First-principles data

| Formula | Case | Theory | Remark | log10 surface reaction rate constant (s⁻¹, from the adsorbed state, 300 °C) | log10 surface reaction rate constant (s⁻¹, from the adsorbed state, 400 °C) |
|---|---|---|---|---|---|
| α-cristobalite SiO2(101) with a single-silanol density of 4.9 nm⁻² | reaction O-SiH(NMe2)(OH)* + H2O → O-SiH(OH)2* + HNMe2 (co-reactant's ligand exchange; following O-H* + SiH(NMe2)3 → O-SiH(NMe2)2* + HNMe2 and then O-SiH(NMe2)2* + H2O → O-SiH(NMe2)(OH)* + HNMe2; the grafted Si is bonded to one O of the surface), in-plane supercell area of 1.63 nm² | transition-state theory on rev-vdW-DF2//r2SCAN+rVV10 | r2SCAN+rVV10 missed its lab check on barriers; a higher saddle may lie on the way; the products lie above the transition state | 5.3 | 6.3 |